Calculated properties

Calculations on trigonal Fe2Ga in No. 164 with DFT-r2SCAN yield a bulk modulus of 159 GPa.

With PET-OMat-S (machine-learned potential), we obtain for monoclinic PAsTe3 in No. 11 a bulk modulus of 27 GPa.

With PET-MAD-S 1.6 (machine-learned potential), we obtain for tetragonal CaGa2Te4 in No. 111 a bulk modulus of 28 GPa.

Calculations on orthorhombic Nb2WTa5 in No. 44 with MACE-MPA-0 (machine-learned potential) yield a bulk modulus of 212 GPa.